Calculated properties

crystal  system  theory  remark  E_FS − E(DB⁰) − E(NH₃, gas) [eV]
Si dangling bond with two Si and one O back bonds near the Si(001)/SiO₂ interface  1.2 Å into the Si from interface 1, total charge 0, reaction: Si• + NH3 → Si-NH2 + H  LC-ωPBE  one path at one site in one model; the released atom ends up bonded, not free; an end point may not be fully relaxed; the path dips below its end; not checked against measurements  -0.07
Si dangling bond (backed by one Ge, one O and one Si) near the interface of HfO₂/SiO₂ on Si₀.₇₅Ge₀.₂₅(001) strained to Si  0.6 Å into the Si0.75Ge0.25 from interface 1, the upper (001) face of Si0.75Ge0.25 against SiO2, total charge 0, reaction: Si• + NH3 → Si-NH2 + H  hybrid DFT (HSE06)  one path at one site in one model; the bonds that change differ from those named; the released atom ends up bonded, not free; the products have a lower arrangement; not checked against measurements  0.36